Relaxed structures from a DFT study of the reaction B2H6 → H* + B2H5* (dissociative adsorption) on bare TiN(100)

They can include metastable forms and reference structures, such as a clean host or a free molecule. Learned potentials proposed many of the starting structures, and made any amorphous part.

A slab (B2H6N52Ti52), relaxed in r2SCAN+rVV10 with the first 52 atoms held:
112
Lattice="10.77 0 0 0 10.77 0 0 0 25" pbc="T T F"
N 0 0 6
Ti 2.071 0.414 6
N 4.142 0.828 6
Ti 6.213 1.243 6
N 8.285 1.657 6
Ti 10.356 2.071 6
N 1.657 2.485 6
Ti 3.728 2.9 6
N 5.799 3.314 6
Ti 7.87 3.728 6
N 9.941 4.142 6
Ti 1.243 4.557 6
N 3.314 4.971 6
Ti 5.385 5.385 6
N 7.456 5.799 6
Ti 9.527 6.213 6
N 0.828 6.628 6
Ti 2.9 7.042 6
N 4.971 7.456 6
Ti 7.042 7.87 6
N 9.113 8.285 6
Ti 0.414 8.699 6
N 2.485 9.113 6
Ti 4.557 9.527 6
N 6.628 9.941 6
Ti 8.699 10.356 6
Ti 0 0 8.112
N 2.071 0.414 8.112
Ti 4.142 0.828 8.112
N 6.213 1.243 8.112
Ti 8.285 1.657 8.112
N 10.356 2.071 8.112
Ti 1.657 2.485 8.112
N 3.728 2.9 8.112
Ti 5.799 3.314 8.112
N 7.87 3.728 8.112
Ti 9.941 4.142 8.112
N 1.243 4.557 8.112
Ti 3.314 4.971 8.112
N 5.385 5.385 8.112
Ti 7.456 5.799 8.112
N 9.527 6.213 8.112
Ti 0.828 6.628 8.112
N 2.9 7.042 8.112
Ti 4.971 7.456 8.112
N 7.042 7.87 8.112
Ti 9.113 8.285 8.112
N 0.414 8.699 8.112
Ti 2.485 9.113 8.112
N 4.557 9.527 8.112
Ti 6.628 9.941 8.112
N 8.699 10.356 8.112
N 10.768 0.001 10.245
Ti 2.069 0.414 10.224
N 4.144 0.829 10.241
Ti 6.223 1.245 10.236
N 8.285 1.657 10.241
Ti 10.344 2.08 10.249
N 1.655 2.485 10.244
Ti 3.73 2.901 10.222
N 5.802 3.315 10.242
Ti 7.88 3.721 10.236
N 9.942 4.141 10.241
Ti 1.234 4.555 10.234
N 3.313 4.971 10.241
Ti 5.388 5.386 10.226
N 7.457 5.799 10.242
Ti 9.53 6.201 10.234
N 0.828 6.626 10.241
Ti 2.9 7.041 10.227
N 4.972 7.456 10.241
Ti 7.043 7.873 10.226
N 9.113 8.284 10.242
Ti 0.413 8.696 10.223
N 2.485 9.113 10.24
Ti 4.557 9.527 10.226
N 6.628 9.943 10.242
Ti 8.697 10.366 10.233
Ti 4.142 0.828 12.236
Ti 1.666 2.488 12.237
Ti 5.795 3.316 12.235
Ti 3.313 4.973 12.236
Ti 7.453 5.803 12.235
Ti 0.83 6.629 12.237
Ti 4.97 7.456 12.236
Ti 9.111 8.285 12.236
Ti 2.486 9.114 12.235
Ti 6.627 9.939 12.238
Ti 0 10.761 12.237
Ti 8.28 1.655 12.276
Ti 9.942 4.146 12.276
N 2.072 0.413 12.391
N 6.204 1.241 12.388
N 10.367 2.064 12.363
N 3.728 2.9 12.39
N 7.862 3.734 12.373
N 1.252 4.562 12.389
N 5.384 5.387 12.391
N 9.525 6.222 12.387
N 2.901 7.043 12.391
N 7.04 7.87 12.391
N 0.415 8.699 12.39
N 4.555 9.527 12.39
N 8.698 10.345 12.389
H 8.067 1.832 14.496
H 9.697 4.276 14.497
H 10.099 2.242 14.572
B 9.013 1.914 15.233
B 9.983 3.37 15.235
H 8.887 3.049 15.903
H 9.25 1.034 15.995
H 0.116 3.49 15.998

A slab (B2H6N52Ti52), relaxed in r2SCAN+rVV10 with the first 52 atoms held:
112
Lattice="10.77 0 0 0 10.77 0 0 0 25" pbc="T T F"
N 0 0 6
Ti 2.071 0.414 6
N 4.142 0.828 6
Ti 6.213 1.243 6
N 8.285 1.657 6
Ti 10.356 2.071 6
N 1.657 2.485 6
Ti 3.728 2.9 6
N 5.799 3.314 6
Ti 7.87 3.728 6
N 9.941 4.142 6
Ti 1.243 4.557 6
N 3.314 4.971 6
Ti 5.385 5.385 6
N 7.456 5.799 6
Ti 9.527 6.213 6
N 0.828 6.628 6
Ti 2.9 7.042 6
N 4.971 7.456 6
Ti 7.042 7.87 6
N 9.113 8.285 6
Ti 0.414 8.699 6
N 2.485 9.113 6
Ti 4.557 9.527 6
N 6.628 9.941 6
Ti 8.699 10.356 6
Ti 0 0 8.112
N 2.071 0.414 8.112
Ti 4.142 0.828 8.112
N 6.213 1.243 8.112
Ti 8.285 1.657 8.112
N 10.356 2.071 8.112
Ti 1.657 2.485 8.112
N 3.728 2.9 8.112
Ti 5.799 3.314 8.112
N 7.87 3.728 8.112
Ti 9.941 4.142 8.112
N 1.243 4.557 8.112
Ti 3.314 4.971 8.112
N 5.385 5.385 8.112
Ti 7.456 5.799 8.112
N 9.527 6.213 8.112
Ti 0.828 6.628 8.112
N 2.9 7.042 8.112
Ti 4.971 7.456 8.112
N 7.042 7.87 8.112
Ti 9.113 8.285 8.112
N 0.414 8.699 8.112
Ti 2.485 9.113 8.112
N 4.557 9.527 8.112
Ti 6.628 9.941 8.112
N 8.699 10.356 8.112
N 0 0.001 10.241
Ti 2.071 0.417 10.226
N 4.142 0.831 10.242
Ti 6.212 1.253 10.237
N 8.284 1.657 10.242
Ti 10.353 2.072 10.225
N 1.658 2.486 10.242
Ti 3.735 2.908 10.235
N 5.798 3.314 10.24
Ti 7.86 3.726 10.235
N 9.942 4.142 10.243
Ti 1.253 4.557 10.233
N 3.315 4.971 10.243
Ti 5.379 5.373 10.248
N 7.456 5.798 10.244
Ti 9.531 6.213 10.223
N 0.83 6.627 10.242
Ti 2.9 7.035 10.234
N 4.97 7.455 10.244
Ti 7.042 7.868 10.223
N 9.113 8.284 10.24
Ti 0.415 8.698 10.227
N 2.486 9.112 10.241
Ti 4.556 9.529 10.222
N 6.627 9.943 10.242
Ti 8.699 10.356 10.226
Ti 4.139 0.824 12.235
Ti 8.287 1.657 12.239
Ti 1.653 2.483 12.235
Ti 9.94 4.141 12.237
Ti 7.466 5.8 12.236
Ti 0.828 6.629 12.238
Ti 4.968 7.465 12.237
Ti 9.112 8.285 12.236
Ti 2.484 9.112 12.236
Ti 6.628 9.941 12.236
Ti 0 10.769 12.236
Ti 5.801 3.309 12.277
Ti 3.31 4.97 12.273
N 2.069 0.413 12.391
N 6.215 1.233 12.388
N 10.356 2.07 12.391
N 3.722 2.891 12.373
N 7.881 3.727 12.389
N 1.236 4.555 12.389
N 5.391 5.397 12.36
N 9.528 6.215 12.389
N 2.895 7.05 12.389
N 7.043 7.871 12.392
N 0.413 8.7 12.391
N 4.556 9.527 12.391
N 8.699 10.354 12.391
H 5.622 3.097 14.481
H 3.234 4.709 14.548
H 5.259 5.143 14.561
B 5.605 4.054 15.21
B 4.152 5.026 15.258
H 6.535 4.279 15.913
H 4.514 3.963 15.957
H 4.046 5.952 15.994

A slab (B2H6N52Ti52), relaxed in r2SCAN+rVV10 with the first 52 atoms held:
112
Lattice="10.77 0 0 0 10.77 0 0 0 25" pbc="T T F"
N 0 0 6
Ti 2.071 0.414 6
N 4.142 0.828 6
Ti 6.214 1.243 6
N 8.285 1.657 6
Ti 10.356 2.071 6
N 1.657 2.485 6
Ti 3.728 2.9 6
N 5.799 3.314 6
Ti 7.87 3.728 6
N 9.942 4.142 6
Ti 1.243 4.557 6
N 3.314 4.971 6
Ti 5.385 5.385 6
N 7.456 5.799 6
Ti 9.527 6.214 6
N 0.828 6.628 6
Ti 2.9 7.042 6
N 4.971 7.456 6
Ti 7.042 7.87 6
N 9.113 8.285 6
Ti 0.414 8.699 6
N 2.485 9.113 6
Ti 4.557 9.527 6
N 6.628 9.942 6
Ti 8.699 10.356 6
Ti 0 0 8.112
N 2.071 0.414 8.112
Ti 4.142 0.828 8.112
N 6.214 1.243 8.112
Ti 8.285 1.657 8.112
N 10.356 2.071 8.112
Ti 1.657 2.485 8.112
N 3.728 2.9 8.112
Ti 5.799 3.314 8.112
N 7.87 3.728 8.112
Ti 9.942 4.142 8.112
N 1.243 4.557 8.112
Ti 3.314 4.971 8.112
N 5.385 5.385 8.112
Ti 7.456 5.799 8.112
N 9.527 6.214 8.112
Ti 0.828 6.628 8.112
N 2.9 7.042 8.112
Ti 4.971 7.456 8.112
N 7.042 7.87 8.112
Ti 9.113 8.285 8.112
N 0.414 8.699 8.112
Ti 2.485 9.113 8.112
N 4.557 9.527 8.112
Ti 6.628 9.942 8.112
N 8.699 10.356 8.112
N -0.001 0 10.24
Ti 2.071 0.415 10.227
N 4.143 0.83 10.241
Ti 6.212 1.254 10.234
N 8.284 1.658 10.242
Ti 10.353 2.071 10.226
N 1.658 2.486 10.241
Ti 3.736 2.901 10.234
N 5.799 3.315 10.241
Ti 7.861 3.735 10.235
N 9.939 4.142 10.242
Ti 1.241 4.556 10.222
N 3.315 4.97 10.244
Ti 5.396 5.377 10.248
N 7.456 5.799 10.241
Ti 9.518 6.212 10.235
N 0.827 6.627 10.241
Ti 2.902 7.042 10.224
N 4.973 7.456 10.244
Ti 7.044 7.86 10.232
N 9.113 8.284 10.242
Ti 0.414 8.699 10.226
N 2.486 9.113 10.24
Ti 4.558 9.531 10.223
N 6.628 9.942 10.242
Ti 8.698 10.354 10.225
Ti 0.001 0 12.236
Ti 4.141 0.827 12.238
Ti 8.287 1.654 12.235
Ti 1.658 2.483 12.236
Ti 9.946 4.14 12.235
Ti 3.305 4.968 12.237
Ti 0.829 6.628 12.236
Ti 4.971 7.466 12.237
Ti 9.113 8.287 12.238
Ti 2.485 9.112 12.236
Ti 6.63 9.942 12.236
Ti 5.798 3.309 12.276
Ti 7.461 5.801 12.276
N 2.07 0.413 12.391
N 6.216 1.234 12.388
N 10.357 2.07 12.391
N 3.719 2.895 12.388
N 7.879 3.722 12.372
N 1.243 4.556 12.39
N 5.374 5.392 12.361
N 9.536 6.215 12.388
N 2.899 7.043 12.392
N 7.043 7.881 12.388
N 0.416 8.699 12.391
N 4.556 9.527 12.39
N 8.701 10.356 12.391
H 6.046 3.189 14.499
H 7.664 5.618 14.5
H 5.63 5.22 14.565
B 5.743 4.094 15.232
B 6.712 5.549 15.232
H 6.826 4.423 15.919
H 4.829 3.971 15.98
H 6.474 6.439 15.981

A slab (B2H6N52Ti52), relaxed in r2SCAN+rVV10 with the first 52 atoms held:
112
Lattice="10.77 0 0 0 10.77 0 0 0 25" pbc="T T F"
N 0 0 6
Ti 2.071 0.414 6
N 4.142 0.828 6
Ti 6.214 1.243 6
N 8.285 1.657 6
Ti 10.356 2.071 6
N 1.657 2.485 6
Ti 3.728 2.9 6
N 5.799 3.314 6
Ti 7.87 3.728 6
N 9.942 4.142 6
Ti 1.243 4.557 6
N 3.314 4.971 6
Ti 5.385 5.385 6
N 7.456 5.799 6
Ti 9.527 6.214 6
N 0.828 6.628 6
Ti 2.9 7.042 6
N 4.971 7.456 6
Ti 7.042 7.87 6
N 9.113 8.285 6
Ti 0.414 8.699 6
N 2.485 9.113 6
Ti 4.557 9.527 6
N 6.628 9.942 6
Ti 8.699 10.356 6
Ti 0 0 8.112
N 2.071 0.414 8.112
Ti 4.142 0.828 8.112
N 6.214 1.243 8.112
Ti 8.285 1.657 8.112
N 10.356 2.071 8.112
Ti 1.657 2.485 8.112
N 3.728 2.9 8.112
Ti 5.799 3.314 8.112
N 7.87 3.728 8.112
Ti 9.942 4.142 8.112
N 1.243 4.557 8.112
Ti 3.314 4.971 8.112
N 5.385 5.385 8.112
Ti 7.456 5.799 8.112
N 9.527 6.214 8.112
Ti 0.828 6.628 8.112
N 2.9 7.042 8.112
Ti 4.971 7.456 8.112
N 7.042 7.87 8.112
Ti 9.113 8.285 8.112
N 0.414 8.699 8.112
Ti 2.485 9.113 8.112
N 4.557 9.527 8.112
Ti 6.628 9.942 8.112
N 8.699 10.356 8.112
N 0 0.003 10.236
Ti 2.07 0.423 10.22
N 4.14 0.837 10.24
Ti 6.208 1.268 10.212
N 8.283 1.659 10.239
Ti 10.352 2.075 10.224
N 1.663 2.49 10.241
Ti 3.752 2.943 10.235
N 5.799 3.319 10.241
Ti 7.833 3.733 10.238
N 9.944 4.143 10.248
Ti 1.279 4.563 10.224
Ti 5.356 5.368 10.244
Ti 9.523 6.206 10.238
N 0.831 6.627 10.238
Ti 2.919 7.01 10.228
N 4.973 7.455 10.229
Ti 7.032 7.852 10.231
N 9.111 8.28 10.24
Ti 0.417 8.699 10.222
N 2.486 9.11 10.24
Ti 4.556 9.523 10.221
N 6.628 9.943 10.234
Ti 8.702 10.353 10.221
N 3.317 4.973 10.288
N 7.446 5.796 10.266
Ti 0 0.002 12.233
Ti 4.131 0.795 12.233
Ti 8.305 1.653 12.238
Ti 1.653 2.483 12.23
Ti 9.941 4.132 12.236
Ti 0.82 6.624 12.23
Ti 9.113 8.292 12.234
Ti 2.466 9.13 12.23
Ti 6.638 9.952 12.223
N 6.221 1.213 12.345
N 3.726 2.886 12.319
Ti 7.513 5.8 12.284
N 2.885 7.06 12.304
Ti 4.954 7.551 12.265
N 7.056 7.881 12.349
N 2.066 0.417 12.385
N 10.358 2.069 12.386
Ti 5.821 3.182 12.44
N 7.879 3.72 12.369
N 1.243 4.549 12.369
N 5.356 5.414 12.382
N 9.527 6.21 12.407
N 0.416 8.7 12.384
N 4.549 9.541 12.396
N 8.704 10.353 12.384
Ti 3.287 4.957 12.707
B 5.233 5.758 13.886
H 5.106 7.023 14.078
H 5.834 3.013 14.175
H 3.451 3.991 14.429
H 2.749 5.791 14.4
H 6.239 5.462 14.52
B 3.749 5.142 14.789
H 3.907 5.236 15.966
